- [MgF(H2O)5]+ in water, six-coordinate octahedral, total spin 0: ωB97M-V/SMD//B3LYP-D4 with no outer waters Mg-F bond order (Wiberg) 0.12, minimum Mg–water Wiberg bond order 0.08, largest Mg–water Wiberg bond order 0.09